Simulation summary

crystal & space group & system & theory & result & lab value \\
\hline
Co-Ni compound CoNi & #227 & - & r²SCAN & volume per atom 11 Å^3/atom & - \\
Sn5Se6 & C2/m & - & r2SCAN+rVV10 & mass per unit volume 5.93 g/cc; decomposition energy ΔE$_{d}$ (compound minus competing phases) 49 meV/atom; atomization energy per atom 3.47 eV atom⁻¹; DOS at the Fermi level 0.38 per eV per atom & - \\
magnesium iridium oxide (Mg$_{3}$IrO$_{6}$) & #148 & - & PBEsol+DMFT at 600 K & relative DMFT spectral weight of the magnetic ions at the poorer gap edge (taken as 0 for no gap or a gap set by a wide band) 45 % & - \\
strontium neodymium manganese oxide (Sr$_{4}$NdMn$_{5}$O$_{15}$) & #12 & - & r²SCAN & shear modulus 123 GPa; elastic modulus (E) 304 GPa & - \\
Cd5Se4S & P3m1 & - & r2SCAN+rVV10 & incompressibility 55 GPa & - \\
cubic CaZrF$_{6}$ & #225 & (100) surface & r²SCAN & γ$_{surf}$ 0.3 J/m² & - \\
Y-Au compound Y$_{3}$Au & #62 & - & r²SCAN & mass per unit volume 6.62 g/cc; decomposition energy ΔE$_{d}$ (compound minus competing phases) 23 meV/atom; atomization energy per atom 4.45 eV atom⁻¹; DOS at the Fermi level 0.95 per eV per atom & - \\
Ag2HgSiTe2S2 & C2 & - & r²SCAN & incompressibility 43 GPa & - \\
CsCl-type MnRh & - & - & r²SCAN & shear modulus 64 GPa; elastic modulus (E) 172 GPa & - \\
ZrCoSn & P-62m & (30-32) surface & r²SCAN & γ$_{surf}$ 1.6 J/m² & - \\
orthorhombic FeSi$_{2}$ & - & - & r²SCAN & shear modulus 147 GPa; elastic modulus (E) 354 GPa & Young's modulus 205 GPa \\
BaSrSiSe4 & P21/m & - & the RPA on formation and cohesion (on r2SCAN's orbitals) & RPA cohesive energy 4.11 eV atom⁻¹; RPA formation energy -1.64 eV atom⁻¹ & - \\
K$_{2}$BaSb$_{2}$O$_{7}$ & #139 & (001) surface & r²SCAN & γ$_{surf}$ 0.2 J/m² & - \\
magnesium mercury selenide (MgHg$_{2}$Se$_{3}$) & #36 & - & r2SCAN+U & incompressibility 49 GPa & - \\
CaAgF5 & P-1 & - & r²SCAN & volume per atom 16 Å^3/atom & - \\
Ni$_{9}$SiSb$_{2}$ & #123 & - & derived from the RPA on the volume (on r2SCAN's orbitals) & density calculated in the random-phase approximation 9.06 g/cc & - \\